- trigonal gallium aluminum indium phosphide (GaAlInP$_3$) (No. 156), (11$\bar{2}$0) face, 7.9 Å slab: PBE (remark: doubtful: it includes the strain energy of another functional's geometry) E$_{surf}$ 0.7 J m⁻²
- orthorhombic ordered Hf$_{0.5}$Zr$_{0.5}$O$_2$ (No. 59), (1 0 0) face, 7.1 Å slab: PBEsol IP 5.8 eV
- tetragonal zirconium oxide (ZrO$_2$) (No. 137), (1 0 0) face, 9.0 Å slab: PBE IP 5.1 eV
- N-phase NaNbO$_3$: PBEsol elastic modulus C$_{44}$ 42.59 GPa, VRH Poisson's ratio 0.300, v$_L$ (polycrystal) 6.446 km s⁻¹, transverse sound velocity v$_t$ of the polycrystalline aggregate 3.446 km s⁻¹, elastic Debye temperature θ$_D$ 501.8 K